First-principles data

Formula  Symmetry  Theory  Net moment [μB/atom]
AcBr₇Sn₂  P2₁  r2SCAN+rVV10  0.00